Crystal; Space group; Case; Theory; Remark; Quadrupolar coupling constant of ⁹¹Zr [MHz]
monoclinic zirconia; P2₁/c, monoclinic; pair made of a hafnium-on-zirconium substitution and the oxygen self-interstitial, charge +1, spin 1/2, about C1 symmetry, nucleus: Zr with 8 O at 2.10 to 2.30 Å, 2.19 Å from the atom with the most spin; DD-PBE0 on HSE06 geometries; "this charge is never the stable one; the sign means little, as η is near 1"; 33.5